1. holmium(III) sulfide (R-3c, No. 167): HSE06 (remark: 4f levels left out) calculated band gap 3.4 eV; vs measured: Ho2S3 (monoclinic, P21/m): band gap = 2.58 eV